DFT results

At the harmonic transition-state theory on RPBE//rev-vdW-DF2 level, the reaction MoH(Cp)* → Mo(Cp)* + H* on Mo(111) shows a log₁₀ of the forward rate constant kf (s⁻¹) at 200 °C of 11.9, a log₁₀ of the forward rate constant kf (s⁻¹) at 300 °C of 12.2, a log₁₀ of the forward rate constant kf (s⁻¹) at 400 °C of 12.3 and a log10 of the backward rate constant in site⁻¹ s⁻¹ at 300 °C and unit coverages of 10.0.
According to harmonic transition-state theory on RPBE//rev-vdW-DF2, the CH3C(C)C(C)CH* fragmentation step giving CH3CC* + CHCC* on an Ru(10-11) slab has a log₁₀ of the forward rate constant kf (s⁻¹) at 200 °C of 5.2, a log₁₀ of the forward rate constant kf (s⁻¹) at 300 °C of 6.6, a log₁₀ of the forward rate constant kf (s⁻¹) at 400 °C of 7.7 and a log10 of the backward rate constant in site⁻¹ s⁻¹ at 300 °C and unit coverages of 0.9.